Computed values

trigonal TaSrAsO$_{6}$ (P312), electrons in the conduction band; r²SCAN + SOC; Seebeck coefficient S at T = 900 K and doping concentration 1e+18 cm⁻³ -610 uV/K; Seebeck coefficient S at T = 900 K and doping concentration 1e+19 cm⁻³ -413 uV/K; Seebeck coefficient S at T = 900 K and doping concentration 1e+20 cm⁻³ -223 uV/K; Seebeck coefficient S at T = 900 K and doping concentration 1e+21 cm⁻³ -77 uV/K
tetragonal CdTl$_{2}$GeTe$_{4}$ (I$\bar{4}$2m), electrons in the conduction band; r²SCAN + SOC (remark: The undoped crystal's own electrons and holes change the coefficient by 10 μV/K or more up to 10¹⁸ per cm³ at 600 K and up to 10¹⁹ at 900 K, and the second set's often at heavier doping and lower temperature too. Those values hang on the gap, and on giving electrons and holes the same relaxation time. r2SCAN usually makes a gap too narrow. HSE06 gives these bands a gap of 0.59 eV); Seebeck coefficient S at T = 900 K and doping concentration 1e+18 cm⁻³ -140 uV/K; Seebeck coefficient S at T = 900 K and doping concentration 1e+19 cm⁻³ -270 uV/K; Seebeck coefficient S at T = 900 K and doping concentration 1e+20 cm⁻³ -250 uV/K; Seebeck coefficient S at T = 900 K and doping concentration 1e+21 cm⁻³ -90 uV/K
orthorhombic tin monoxide (Pca2$_{1}$), hole transport; r²SCAN + SOC; Seebeck coefficient S at T = 900 K and doping concentration 1e+18 cm⁻³ 682 uV/K; Seebeck coefficient S at T = 900 K and doping concentration 1e+19 cm⁻³ 484 uV/K; Seebeck coefficient S at T = 900 K and doping concentration 1e+20 cm⁻³ 288 uV/K; Seebeck coefficient S at T = 900 K and doping concentration 1e+21 cm⁻³ 112 uV/K
tetragonal tritin tetroxide (P4$_{2}$/mbc), electrons in the conduction band; HSE06 + SOC; Seebeck coefficient S at T = 900 K and doping concentration 1e+18 cm⁻³ -525 uV/K; Seebeck coefficient S at T = 900 K and doping concentration 1e+19 cm⁻³ -331 uV/K; Seebeck coefficient S at T = 900 K and doping concentration 1e+20 cm⁻³ -175 uV/K; Seebeck coefficient S at T = 900 K and doping concentration 1e+21 cm⁻³ -94 uV/K